Calculated properties

formula  symmetry  case  theory  result
Zn3RhCa2  R-3m  -  r2SCAN+rVV10  bulk modulus 77 GPa
Rh2Mg3Li  P-3m1  (0001) facet  r2SCAN  surface energy 1.1 J/m2
PdTa2S6  C2/m  -  derived from HSE06, and from the study of doping limits (r2SCAN+rVV10, against HSE06's band edges)  span between the two doping limits 1.63 eV
TiTeS  P-3m1  -  r2SCAN+rVV10  density 4.83 g/cm³; cohesive energy 4.68 eV/atom; states at Fermi level 0.293 per eV per atom
LiInSe2  Pna21  (110) surface  r2SCAN+rVV10  surface energy 0.6 J/m2
SnPbCa2Te4  P4/mmm  -  r2SCAN+rVV10  energy of the cheapest swap of two unlike atoms -0.01 eV
Ni3Mg2P  R-3m  -  r2SCAN  density 5.63 g/cm³; energy above competing phases -42 meV/atom; cohesive energy 3.94 eV/atom; states at Fermi level 0.52 per eV per atom
InNdCa  P63/mmc  -  r2SCAN  shear modulus 29 GPa; Young's modulus 71 GPa